{"formula": "a-InGaO (In:Ga = 2:1)", "case": "Ga atom (bonded to 4 O; to 5 O without the defect; 2.51 Å from the defect) at an O vacancy holding one H (charge -1; as H on metal; the missing O was bonded to 3 In and 1 Ga; nearest metals In at 1.7 Å, Ga at 2.2 Å, In at 2.2 Å, Ga at 2.5 Å and Ga at 3.5 Å)", "xc": "DFT-r2SCAN", "remark": "such values missed their lab check; a learned potential made the glass; metals trap two of the electrons, and in HSE06 such forms are almost never as stable as charge +1", "NQCC C_Q for Ga-71 [MHz]": -25.0, "ηQ": 0.82}
{"formula": "amorphous multicomponent oxide with In, Ga and Zn cations in a mole ratio of 2:2:1", "case": "Ga atom (bonded to 4 O; 3.71 Å from the defect) (the lower in coupling of 2 such) at interstitial H (charge -1; as H on metal; nearest metals In at 1.9 Å, In at 1.9 Å, Zn at 3.0 Å, Ga at 3.3 Å and In at 3.4 Å)", "xc": "HSE06 on r²SCAN geometries", "remark": "such values missed their lab check; a learned potential made the glass; usually not the lowest form at this charge", "NQCC C_Q for Ga-71 [MHz]": -18.6}
{"formula": "amorphous multicomponent oxide with In, Ga and Zn cations in a mole ratio of 2:1:1", "case": "Ga atom (bonded to 5 O; 3.91 Å from the defect) at an O vacancy holding one H (charge +1; as H on metal; the missing O was bonded to 4 In; nearest metals In at 2.0 Å, In at 2.3 Å, In at 2.5 Å, In at 2.7 Å and In at 3.6 Å)", "xc": "LAK on r²SCAN geometries", "remark": "such values missed their lab check; a learned potential made the glass", "NQCC C_Q for Ga-71 [MHz]": 9.8}
{"formula": "a-GaZnO (Ga:Zn = 5:1)", "case": "Ga atom (bonded to 4 O; 2.79 Å from the defect) at interstitial H (charge +1; as a hydroxyl; nearest metals Ga at 2.3 Å, Ga at 2.4 Å, Zn at 2.4 Å, Ga at 2.7 Å and Ga at 2.8 Å)", "xc": "HSE06 on r²SCAN geometries", "remark": "such values missed their lab check; a learned potential made the glass; the sign means little, as η is near 1", "NQCC C_Q for Ga-71 [MHz]": -20.6}
{"formula": "amorphous InGaZnO4", "case": "Ga atom (bonded to 4 O; 3.02 Å from the defect) at an O vacancy holding one H (charge -1; as H on metal; the missing O was bonded to 3 In and 1 Zn; nearest metals In at 2.1 Å, Zn at 2.3 Å, In at 2.5 Å, In at 2.8 Å and Ga at 3.0 Å)", "xc": "HSE06 on r²SCAN geometries", "remark": "such values missed their lab check; a learned potential made the glass; it may ionize in a larger cell; metals trap two of the electrons, and in HSE06 such forms are almost never as stable as charge +1; includes a lasting rearrangement of the glass", "NQCC C_Q for Ga-71 [MHz]": -18.4}
{"formula": "amorphous multicomponent oxide with In, Ga and Zn cations in a mole ratio of 1:2:1", "case": "Ga atom (with a share of the trapped electrons; neighbours O at 1.89, 1.91 and 1.95 Å; nearest metal In at 2.64 Å; 1.43 Å from the defect) at an O vacancy (charge 0; the missing O was bonded to 1 In and 2 Ga; nearest metals Ga at 1.4 Å, In at 1.7 Å, Ga at 2.9 Å, Zn at 3.3 Å and Ga at 3.4 Å)", "xc": "LAK on r²SCAN geometries", "remark": "such values missed their lab check; a learned potential made the glass", "NQCC C_Q for Ga-71 [MHz]": -17.6, "ηQ": 0.30}
{"formula": "amorphous In-Ga-Zn oxide (In:Ga:Zn = 2:3:1)", "case": "Ga atom (bonded to 5 O at 1.89 to 2.03 Å), defect-free, quenched sample 2", "xc": "LAK on r²SCAN geometries", "remark": "such values missed their lab check; a learned potential made the glass; the sign means little, as η is near 1", "NQCC C_Q for Ga-71 [MHz]": 13.3}
{"formula": "amorphous multicomponent oxide with In, Ga and Zn cations in a mole ratio of 1:3:2", "case": "Ga atom (bonded to 4 O; 3.32 Å from the defect) at interstitial H (charge -1; as a hydroxyl; nearest metals Ga at 2.3 Å, Zn at 2.6 Å, Ga at 2.7 Å, Zn at 2.9 Å and Zn at 3.3 Å)", "xc": "DFT-r2SCAN", "remark": "such values missed their lab check; a learned potential made the glass; metals trap two of the electrons, and in HSE06 such forms are almost never as stable as charge +1", "NQCC C_Q for Ga-71 [MHz]": 11.9, "ηQ": 0.84}
{"formula": "a-Ga2O3", "case": "Ga atom (bonded to 5 O; to 4 O without the defect; 3.47 Å from the defect) at an O vacancy (charge +2; the missing O was bonded to 3 Ga; nearest metals Ga at 2.4 Å, Ga at 2.5 Å, Ga at 2.6 Å, Ga at 3.5 Å and Ga at 3.5 Å)", "xc": "DFT-r2SCAN", "remark": "such values missed their lab check; a learned potential made the glass; includes a lasting rearrangement of the glass", "NQCC C_Q for Ga-71 [MHz]": -35.7, "ηQ": 0.36}
{"formula": "amorphous In-Ga-Zn oxide (In:Ga:Zn = 1:4:1)", "case": "Ga atom (bonded to 5 O; 3.49 Å from the defect) at an O vacancy holding one H (charge -1; as H on metal; the missing O was bonded to 1 In and 2 Ga; nearest metals Ga at 1.4 Å, In at 1.9 Å, Ga at 2.1 Å, In at 3.4 Å and Ga at 3.5 Å)", "xc": "LAK on r²SCAN geometries", "remark": "such values missed their lab check; a learned potential made the glass; metals trap two of the electrons, and in HSE06 such forms are almost never as stable as charge +1", "NQCC C_Q for Ga-71 [MHz]": 10.9}
{"formula": "a-InGaO (In:Ga = 1:2)", "case": "Ga atom (bonded to 5 O; 3.28 Å from the defect) at interstitial H (charge +1; as a hydroxyl; nearest metals Ga at 2.4 Å, Ga at 2.4 Å, Ga at 2.7 Å, Ga at 2.8 Å and Ga at 3.0 Å)", "xc": "DFT-r2SCAN", "remark": "such values missed their lab check; a learned potential made the glass; includes a lasting rearrangement of the glass", "NQCC C_Q for Ga-71 [MHz]": -13.7, "ηQ": 0.57}
{"formula": "a-InGaO (In:Ga = 1:5)", "case": "Ga atom (bonded to 5 O at 1.89 to 2.14 Å), undefected host, quenched structure no. 2", "xc": "r²SCAN with semicore states", "remark": "such values missed their lab check; a learned potential made the glass", "NQCC C_Q for Ga-71 [MHz]": -22.3}
{"formula": "amorphous multicomponent oxide with In, Ga and Zn cations in a mole ratio of 4:2:3", "case": "Ga atom (bonded to 4 O; 3.78 Å from the defect) (the lower in coupling of 2 such) at an O vacancy (charge 0; the missing O was bonded to 2 In and 1 Ga; nearest metals Ga at 1.4 Å, In at 1.8 Å, In at 2.3 Å, Zn at 2.7 Å and Zn at 3.4 Å)", "xc": "DFT-r2SCAN", "remark": "such values missed their lab check; a learned potential made the glass", "NQCC C_Q for Ga-71 [MHz]": 11.1, "ηQ": 0.22}
{"formula": "a-GaZnO (Ga:Zn = 1:2)", "case": "Ga atom (bonded to 4 O at 1.79 to 1.86 Å), undefected host, quenched structure no. 2", "xc": "r²SCAN with semicore states", "remark": "such values missed their lab check; a learned potential made the glass", "NQCC C_Q for Ga-71 [MHz]": -13.0}
{"formula": "amorphous multicomponent oxide with In, Ga and Zn cations in a mole ratio of 2:1:3", "case": "Ga atom (bonded to 4 O at 1.84 to 1.86 Å), undefected host, quenched structure no. 2", "xc": "LAK on r²SCAN geometries", "remark": "such values missed their lab check; a learned potential made the glass", "NQCC C_Q for Ga-71 [MHz]": -8.2}
{"formula": "amorphous multicomponent oxide with In, Ga and Zn cations in a mole ratio of 3:1:2", "case": "Ga atom (bonded to 4 O at 1.82 to 1.89 Å), undefected host, quenched structure no. 7", "xc": "HSE06 on r²SCAN geometries", "remark": "such values missed their lab check; a learned potential made the glass", "NQCC C_Q for Ga-71 [MHz]": 8.9}